compound & space group & method & result \\
\hline
Tl$_{9}$CeTe$_{6}$ & I4/m, No. 87 & r2SCAN+rVV10 & K$_{0}$ 30 GPa \\
Pr$_{3}$NiGa$_{10}$ & Pmmm, No. 47 & DFT-r2SCAN & atomic volume 19.8 Å3/atom \\